DFT results

crystal, space group, experiment, functional, ΔEf [eV/atom]
YRhSn3, I4mm, -, r²SCAN, -0.48
K3PaGe2Te6, C2/m, -, r2SCAN+rVV10, -0.83
Li3MnFeO6, C2, -, r2SCAN+U, -1.84
Y2Pt3AuGe4, P-4m2, -, r²SCAN, -0.84
Sr2AuZn3, Fmmm, -, r²SCAN, -0.43
Sb2(SO4)3, R-3c, Sb2(SO4)3 (P21/c): formation enthalpy -574.2 kcal/mol (298 K), r²SCAN, -1.37
K3CaCe2S6, C2/m, -, r2SCAN+rVV10, -2.07
NaCuRhF6, P42nm, -, r2SCAN+U, -2.11
Ti4Nb3Pd, Pmmm, -, r²SCAN, -0.10
KPu2SnCl8, P2/m, -, r2SCAN+U, -2.04
Ca3InGa, Cmcm, -, r²SCAN, -0.43
PrCo2B2C, I4/mmm, -, r²SCAN, -0.30
MgIn8Ga6, R-3, -, r²SCAN, 0.05
C9H6N2O, P-1, -, r2SCAN+rVV10, 0.04
AgAuZn2, P4/mmm, -, r²SCAN, -0.14
V2CrFe, P4/mmm, -, r²SCAN, -0.09